First-principles data

ZnPtGe in F-43m by linear response in r2SCAN -> EPC constant λ 1.17
Zn2ScGe in P4/mmm by linear response in r2SCAN -> EPC constant λ 0.30
LaZn2 in Imma by linear response in PBEsol -> EPC constant λ 0.81
AuSrGe3 in I4mm by linear response in PBEsol -> EPC constant λ 0.49
Al3Ir in Pm-3n by linear response in PBEsol -> EPC constant λ 0.18
B2 ruthenium monosilicide by linear response in PBEsol -> EPC constant λ 0.14
PaSrN2 in P63/mmc by linear response in PBEsol -> EPC constant λ 0.30
Heusler InAu2Lu by linear response in PBEsol -> EPC constant λ 0.62